DFT results

Compound  Symmetry  Functional  E_f [eV per atom]  experimental value
Ti2Pt2In  P4/mbm  r²SCAN  -0.86  -
CaCuSb  P63/mmc  r2SCAN+rVV10  -0.79  -
tetragonal CsPb2Cl5  -  r²SCAN  -1.65  -
Ba(OH)2  Pnma  r2SCAN+rVV10  -1.96  Ba(OH)2 (phase not stated): formation enthalpy = -945 kJ/mol (298 K)